hydroxylated monoclinic HfO2(-111), with 2.3 terminal OH and 2.3 bridging OH per nm², surface Hf atom (bonded to 6 O, and to O of the adsorbate; 1.8 Å below the adsorbate-free surface's top heavy atom) beside intact adsorbed H2O2, coverage 0.76 per nm²
functional: HSE06 ΔSCF on r2SCAN+rVV10 geometries
remark: its lab check passed, but had no case like this; its calibration, in a metal, may not carry over; less sure for a transition metal in a compound
Hf 4f7/2 core-electron binding energy (CEBE) from the adsorbate-free substrate's vacuum level on a scale anchored to one measured line: 21.44 eV